DFT results

crystal, symmetry, case, theory, remark, result
Si, -, "pair made of germanium at a substitutional site and a hydrogen interstitial defect (Ge_Si–H_i), charge 0, spin 1/2, about C3v symmetry, nucleus: Si with 4 Si at 2.33 to 2.36 Å, 3.52 Å from the atom with the most spin, mean of 3 alike", DD-PBE0 on HSE06 geometries, this charge is never the stable one; probably depends on the cell's size, ∫(ρ↑ − ρ↓) dV over the atom's Voronoi cell 0.015 electrons
Ta, Im-3m, "chlorine interstitial defect (Cl_i), most stable site, Cl next to 6 Ta", DFT-r2SCAN, -, q_Bader(Cl) -1.29 e; V_Bader(Cl) 14.5 Å^3
alpha-quartz SiO2, P3221, "interstitial K, net spin 1 μB at charge 0 and 0 μB at charge -1, in a metastable form at charge 0", HISS + one-dimensional multiphonon theory with HSE06 coupling, "one charge is never the lowest (negative U); near or past the s-wave limit, so it only shows fast capture; depends on where the coupling is taken; such values missed their lab check badly, and real capture can be far faster", "σn (direct multiphonon, 300 K, q = 0) 3.3e-14 cm²"
monoclinic HfO2, P2_1/c, "pair made of a silicon atom occupying a hafnium lattice site and an oxygen vacancy defect (SiHf–VO), charge +2, on the O site with 3 Hf at 2.04 to 2.14 Å and the O site with 4 Hf at 2.14 to 2.25 Å, atom: O with 1 Si at 1.70 Å and 2 Hf at 2.14 to 2.66 Å, part of the defect", PBEsol ΔSCF on r2SCAN geometries, such values missed their lab check, O 1s XPS chemical shift vs. the mean of all oxygen sites in the defect-free crystal 1.11 eV
InGaZnO4, P2/m, "Fe on Ga's site, Ga and Zn ordered in rows, charge +1, spin 2, about Cs symmetry, nucleus: Ga with 5 O at 1.87 to 2.15 Å, 3.32 Å from the atom with the most spin, mean of 2 alike", r2SCAN on HSE06 geometries, -, ∫(ρ↑ − ρ↓) dV over the atom's Voronoi cell 0.006 electrons
β-Si3N4(0001) substrate with reactive-site densities of 6.0 NH2/nm² and 6.0 NH/nm², -, "reaction N-H* + SiMe2(NMe2)2 → N-SiMe(NMe2)2* + CH4 (first ligand exchange), 1.50 nm² cell", RPBE//r2SCAN+rVV10, r2SCAN+rVV10 missed its lab check on barriers, activation energy from the adsorbed state 3.40 eV; ΔE‡ measured from the infinitely separated reactants 3.72 eV; reverse barrier from the adsorbed products 3.51 eV; overall energy barrier including desorption (largest rise from any state to a later one) 3.72 eV
atomic H adsorbed on Mo(110) precovered with 7.1 CO per nm², -, 1.12 nm² cell, rev-vdW-DF2, -, minimum bond length from adsorbed-species hydrogen to surface molybdenum 1.91 Å
the gas-phase dissociative ionization e⁻ + Ga(OEt)3 → Ga(OEt)2 + OEt⁺ (rearranged) + 2 e⁻, -, -, PBE0-D3(BJ)//ωB97X-D3(BJ), not checked against measurements, thermodynamic energy threshold E_thr at 0 K 9.90 eV
hydroxylated m-ZrO2(-111) with 4.5 × 10¹⁴ bridging OH/cm², -, "reaction SiMe2(NMe2)2 → SiMe2(NMe2)* + NMe2* (SiMe2(NMe2)2 = bis(dimethylamino)dimethylsilane), 1.33 nm² cell, gas at 10 Pa", transition-state theory on optB88-vdW//r2SCAN+rVV10, "r2SCAN+rVV10 missed its lab check on sticking probabilities; a lower path may exist; includes a rearrangement of the surface; the product can fall back, so it assumes a further step that takes 1 s; with estimated vibrations", "log10 of the net rate per site in s⁻¹ at 150 °C, ignoring competing reactions -6.9; log10 of the net rate per site in s⁻¹ at 250 °C, ignoring competing reactions -5.9; log10 of the net rate per site in s⁻¹ at 350 °C, ignoring competing reactions -6.9; log10 of the net rate per site in s⁻¹ at 450 °C, ignoring competing reactions -8.2"
otherwise H-passivated Si(001)-2×1 surface, -, "reaction SiH3Cl(g) → SiH2Cl* + H* (dissociative adsorption; SiH2Cl goes to the Ge atom and H to the Si atom) at the two atoms of one dimer (bare Si and bare Ge), 2.36 nm² cell", r2SCAN+rVV10, -, "ΔZPE‡ (transition state minus adsorbed state) -0.02 eV; zero-point vibrational contribution to the energy of the activated complex, relative to the separated reactants 0.00 eV; ΔZPE_ads before reaction 0.02 eV; ZPE contribution to the overall reaction energy, from the separated reactants to the product 0.04 eV"
amorphous TiO2 with 4.1 OH per nm², -, "acetic acid adsorbed, 1.46 nm² cell", transition-state theory on HSE06-D3(BJ)//r2SCAN+rVV10, not checked against measurements; one patch of a glass that a learned potential made, Arrhenius activation energy of molecular desorption at 250 °C 1.23 eV; log10(k_des/s⁻¹) for molecular desorption at 150 °C 3.5; log10(k_des/s⁻¹) for molecular desorption at 250 °C 6.3; log10(k_des/s⁻¹) for molecular desorption at 350 °C 8.1; log10(k_des/s⁻¹) for molecular desorption at 450 °C 9.5
B at the (11-21)[1-100] symmetric tilt grain boundary in hcp Ru, -, one solute atom per 0.84 nm², DFT-r2SCAN, only its sign was checked against measurements; the host has moments that may be an artifact, "Rice-Wang strengthening energy per solute atom (positive = strengthening, negative = embrittling), solute in its most stable site on either fracture surface -1.55 eV; change in work of separation per unit area (solute at its most stable site on either fracture surface) -0.30 J/m2"
Ti(CH3)Cp2 adsorbed on Al-terminated Al3Ti(110), -, -, rev-vdW-DF2, -, minimum bond length from adsorbed-species titanium to surface aluminum 2.98 Å; minimum bond length from adsorbed-species carbon to surface aluminum 2.17 Å; longest Ti-C bond length in the adsorbate 2.40 Å; titanium–hydrogen bond length in the adsorbate 1.95 Å; carbon–hydrogen bond length in the adsorbate 1.14 Å; max. C-C bond length (adsorbate) 1.43 Å
the first transition state in the aqueous cleavage of the Si-O bond of Si(OH)3-OH by H2PO4⁻, -, "3 further explicit waters, etchant at 1 mol/L, associative path; at this point: Si-O forms and H transfer", B3LYP-D4/C-PCM, -, internuclear distance of the scissile Si–O bond to the leaving group 1.735 Å; magnitude of the unstable-mode frequency 691 cm-1; forming Si–O bond distance 1.909 Å; forming bond–leaving group bond angle 86 deg
pyridine adsorbed on bare α-MoO3(010), -, "coverage 0.77 per nm², intact", r2SCAN+rVV10, -, Bader net charge on the adsorbed molecule or its fragments 0.04 e; change in vacuum level on adsorption -0.70 eV
GaN, P6_3mc, "wurtzite structure, under a constant hydrostatic pressure of 4 GPa, in tension along [0001], other stresses relaxed, stress and strain counted from the hydrostatic state", HSE06 on r2SCAN geometries, on a coarse k-mesh that may miss the band edges, Eg at σ_max(r2SCAN) 1.61 eV